First-principles data

[DD-r²SCAN] rhombohedral LaAlO3 (space group R-3c, no. 167), antimony substituting for aluminum, net spin 1 μB at charge +1 and 0 μB at charge 0 (remark: one charge is never the lowest (negative U)): transition level above valence band (+1/0) = 4.41 eV, transition level below conduction band (+1/0) = 1.84 eV
[r²SCAN+rVV10] chlorinated rutile TiO2(110), with 2.6 terminal Cl and 2.6 bridging Cl per nm², surface O atom (bonded to H and 2 Ti; donating an H bond to Br; 1.2 Å below the adsorbate-free surface's top heavy atom) beside reacted HBr (split into Br (on Ti) and H (on O)), coverage 0.87 per nm² (remark: other products may be lower): bond length O-H = 0.98 Å, shortest bond length O-Ti = 1.93 Å, longest bond length O-Ti = 2.01 Å, hydrogen-bond length from H to its acceptor (donated to Br) = 2.36 Å
[PBEsol ΔSCF on r²SCAN geometries] zinc-blende InP (space group F-43m), N on P's site next to P on In's site, charge 0, atom: N with 3 In at 2.12 Å, part of the defect (remark: such values missed their lab check; one k-point can split like atoms by about 0.3 eV): core-level N 1s binding-energy shift (relative to N on P's site at charge 0) = -1.19 eV
[rev-vdW-DF2] Se on S's site in free-standing monolayer GeS (puckered) (remark: an unsure charge correction; its spin or shape changed in this method; such values missed their lab check): transition level above valence band (+2/+1) = -0.38 eV, transition level below conduction band (+2/+1) = 2.04 eV, transition level relative to the vacuum level (+2/+1) = -5.54 eV
[DD-PBE0 on HSE06 geometries] α-Al2O3 (space group R-3c, no. 167), complex of silicon substituting for aluminum and zirconium substituting for aluminum, charge +1, spin 1/2, about C1 symmetry, nucleus: Al with 6 O at 1.83 to 2.03 Å, 3.53 Å from the atom with the most spin (remark: this charge is never the stable one; the isotropic part lacks core polarization): isotropic ²⁷Al hyperfine coupling a = 25.1 MHz, axial ²⁷Al hyperfine coupling b (A∥ = a + 2b) = 1.32 MHz
[HSE06] W on Hf's site beside a vacancy of S in free-standing monolayer 1T-HfS2 (remark: a further charge may be stable; a charge is only barely stable): most stable charge with Fermi level in mid gap = 1 e, highest stable charge = 2 e, lowest stable charge = -1 e
[rev-vdW-DF2] gaseous Fe(C11H5F6N3)(hfac)2 (C11H5F6N3 has SMILES FC(F)(F)c1cc(C(F)(F)F)nc(-c2ccccn2)n1), from the crystal with space group P21/c, 4 formula units per primitive cell: dipole moment = 7.02 D, mean Fe-O bond length = 2.038 Å, mean Fe-N bond length = 2.145 Å
[r²SCAN+rVV10] Nb_2 cluster on uncovered β-Si3N4(0001), lowest form found, unreacted with the surface (remark: this method missed its lab check; an atom lies within the surface; the surface is metastable, as it has a lower form): energy per atom relative to the bulk metal = 0.15 eV, binding energy per atom against free atoms (positive if bound) = 6.61 eV
[r²SCAN+rVV10] zinc-blende ZnS(110), with one H2S for each top Zn, a third of them split into SH and H, etch step *Zn + *SH + HF(g) + HF(g) → *Zn-F + HF(g) + H2S(g) (HF turning SH into H2S, with a second HF as the proton's relay), 1.22 nm² cell (remark: the reference surface relaxed to a lower form; the saddle covers only part of the step): Bader charge of the reacting S atom at the transition state = -0.19 e
[HSE06 on r²SCAN geometries] amorphous In-Zn mixed oxide with a molar In-to-Zn ratio of 1:2, O atom (bonded to 2 In and 2 Zn; 3.57 Å from the defect) at an O vacancy (charge +2; the missing O was bonded to 5 Zn; nearest metals Zn at 2.0 Å, Zn at 2.1 Å, Zn at 2.1 Å, Zn at 2.5 Å and Zn at 2.5 Å) (remark: such values missed their lab check; a learned potential made the glass; includes a lasting rearrangement of the glass): quadrupole coupling C_Q of ¹⁷O = 3.74 MHz
[HSE06-D3(BJ)//r²SCAN+rVV10] a-SiO2, 1.4 free OH per square nanometre, reaction Si* + CH3SH(g) → Si(SCH3)* + H* (on O) at a top Si atom (originally bonded to 4 O), 1.45 nm² cell (remark: not checked against measurements; a state may be metastable; another Si also takes a fifth neighbour, which the equation doesn't show; one patch of a glass that a learned potential made; the site is in a strained three-membered ring; the surface is metastable, as it has a lower form): reaction energy of the ligand's uptake = -1.46 eV
[r²SCAN+rVV10//rev-vdW-DF2] H adatom on P-precovered (10.2 per nm²), Si-terminated IrSi(011) (axes b < a < c), 1.57 nm² cell (remark: the same calculation in rev-vdW-DF2 missed its lab check on clean surfaces; the surface itself rearranges): formation energy (against H2(g)) = -0.19 eV, change in adsorption energy from the clean surface (positive if weaker) = 0.34 eV
[r2SCAN] amorphous In2O3, In atom (with a share of the trapped electrons; neighbours O at 2.16, 2.16, 2.26, 2.37 and 2.58 Å; nearest metal In at 2.86 Å; 3.84 Å from the defect) at interstitial H (charge -1; as a hydroxyl; nearest metals In at 2.4 Å, In at 2.5 Å, In at 2.7 Å, In at 2.9 Å and In at 2.9 Å) (remark: not checked against measurements; a learned potential made the glass; it may ionize in a larger cell; metals trap two of the electrons, and in HSE06 such forms are almost never as stable as charge +1; includes a lasting rearrangement of the glass; without the cell's charged background, about 0.2 eV higher per unit of positive charge; with the core hole its sign may differ): initial-state In 1s binding-energy shift (relative to its element's mean in the defect-free film) = 0.49 eV, initial-state In 1s binding-energy shift (relative to the same atom without the defect) = 0.21 eV
[HSE06 on r²SCAN geometries] amorphous Ga-Zn mixed oxide with a molar Ga-to-Zn ratio of 1:2, O atom (bonded to 4 Zn; 3.62 Å from the defect) at interstitial H (charge -1; as H on metal; nearest metals Ga at 1.7 Å, Zn at 1.7 Å, Ga at 2.6 Å, Zn at 2.9 Å and Zn at 3.3 Å) (remark: such values missed their lab check; a learned potential made the glass; usually not the lowest form at this charge): quadrupole coupling C_Q of ¹⁷O = -2.55 MHz
[PBEsol] Au_2 cluster on a 1T-SnS2 monolayer, unreacted with the surface (remark: the same calculation in r2SCAN+rVV10 missed its lab check): energy of the heaped or upright form less the flat-lying form = 0.16 eV
[r2SCAN] Zn substituting for Al near the a-Al2O3/a-InGa3Zn2O8 interface, 2.0 Å into the amorphous Al2O3 from interface 2, at a site bonded to 4 O (remark: one site in one model; involves a charge at which the stack's own anions bond to each other; not converged with the cell's size; the same calculation in HSE06 missed its lab check): transition level above valence band of amorphous InGa3Zn2O8 (+1/-1) = 0.59 eV